Computed values

LDA run on Ru2AlB2 in P4/mbm, #127 finished: volume = 10.0 Å³ per atom
r²SCAN run on Al2NiRh in Cmmm, #65 finished: volume = 12.6 Å³ per atom